First-principles data

* L12 Cu3Al: DFT (r2SCAN) theoretical density 7.48 g/cm^3, E_compound − E_competing phases 11 meV per atom, cohesive energy 4.01 eV per atom, density of states at the Fermi energy 0.28 per eV per atom
* CaGa2O4 (space group Pmmn), non-spin-polarized: DFT (r2SCAN) theoretical density 4.90 g/cm^3, cohesive energy 5.14 eV per atom
* LaBi2 (space group Pnnm): r2SCAN+rVV10 theoretical density 9.64 g/cm^3, E_compound − E_competing phases -16 meV per atom, cohesive energy 3.99 eV per atom, density of states at the Fermi energy 0.42 per eV per atom
* Cu2AlBSe4 (space group I-4): DFT (r2SCAN) theoretical density 5.20 g/cm^3, E_compound − E_competing phases 35 meV per atom, cohesive energy 3.92 eV per atom
* ordered BeGe0.5Si0.5N2 (space group I-4): r2SCAN+rVV10 theoretical density 4.16 g/cm^3, E_compound − E_competing phases 6 meV per atom, cohesive energy 5.62 eV per atom
* Y2ZnAs4 (space group P-4m2): DFT (PBEsol) theoretical density 6.21 g/cm^3, E_compound − E_competing phases 31 meV per atom, density of states at the Fermi energy 0.26 per eV per atom
* TaNiGa (space group F-43m): DFT (r2SCAN) theoretical density 11.10 g/cm^3, cohesive energy 5.55 eV per atom
* LiPdH2 (space group R-3m): DFT (r2SCAN) theoretical density 5.68 g/cm^3, E_compound − E_competing phases 116 meV per atom, cohesive energy 2.86 eV per atom, density of states at the Fermi energy 0.14 per eV per atom
* ordered Rb2Mg1.5Hg1.5Te4 (space group C2): r2SCAN+rVV10 theoretical density 5.24 g/cm^3, E_compound − E_competing phases 7 meV per atom, cohesive energy 2.61 eV per atom
* ScZrZnGa3Al10 (space group P4mm): DFT (r2SCAN) theoretical density 4.30 g/cm^3, E_compound − E_competing phases 29 meV per atom, cohesive energy 3.71 eV per atom, density of states at the Fermi energy 0.33 per eV per atom
* InS (space group R3m): r2SCAN+rVV10 theoretical density 4.63 g/cm^3, cohesive energy 3.54 eV per atom [measured: InS (orthorhombic, Pnnm): density = 5.2 g/cm³ (298 K)]
* Y2Th2N3 (space group R-3m): DFT (r2SCAN) theoretical density 8.82 g/cm^3, cohesive energy 6.43 eV per atom, density of states at the Fermi energy 0.148 per eV per atom
* CuSiTe2 (space group P3m1): DFT (r2SCAN) theoretical density 5.97 g/cm^3, E_compound − E_competing phases 201 meV per atom, cohesive energy 3.20 eV per atom, density of states at the Fermi energy 0.35 per eV per atom
* Pb4MgSeS4 (space group I4/m): r2SCAN+rVV10 theoretical density 6.99 g/cm^3, E_compound − E_competing phases 49 meV per atom, cohesive energy 3.75 eV per atom
* Ba3PCl3 (space group Pm-3m): r2SCAN+rVV10 theoretical density 3.55 g/cm^3, E_compound − E_competing phases 62 meV per atom, cohesive energy 4.40 eV per atom
* NbV3O (space group P4/mmm): DFT (PBEsol) theoretical density 7.09 g/cm^3, E_compound − E_competing phases 32 meV per atom, density of states at the Fermi energy 0.55 per eV per atom
* ordered NaIn0.75Al0.25Te2 (space group P-42m): r2SCAN+rVV10 theoretical density 5.08 g/cm^3, E_compound − E_competing phases 3 meV per atom, cohesive energy 3.01 eV per atom
* Sc2InC (space group P63/mmc): DFT (PBEsol) theoretical density 4.98 g/cm^3, E_compound − E_competing phases 23 meV per atom, density of states at the Fermi energy 0.47 per eV per atom
* PbW2Re2O12 (space group Fmmm): DFT (r2SCAN) theoretical density 8.43 g/cm^3, E_compound − E_competing phases 56 meV per atom, cohesive energy 5.93 eV per atom, density of states at the Fermi energy 0.26 per eV per atom
* ZnAlAsTe (space group R3m): r2SCAN+rVV10 theoretical density 4.85 g/cm^3, E_compound − E_competing phases 48 meV per atom, cohesive energy 3.27 eV per atom
* Ca2MgSiF2 (space group P63/mmc): DFT (r2SCAN) theoretical density 2.46 g/cm^3, E_compound − E_competing phases 201 meV per atom, cohesive energy 4.22 eV per atom
* SrMn2O3 (space group Immm): r2SCAN+U theoretical density 5.18 g/cm^3
* Ba3InAsP2 (space group Cmce): DFT (r2SCAN) theoretical density 4.72 g/cm^3, E_compound − E_competing phases 28 meV per atom, cohesive energy 3.74 eV per atom
* RbAgH3 (space group I4/mmm): r2SCAN+rVV10 theoretical density 4.36 g/cm^3, E_compound − E_competing phases 81 meV per atom, cohesive energy 2.23 eV per atom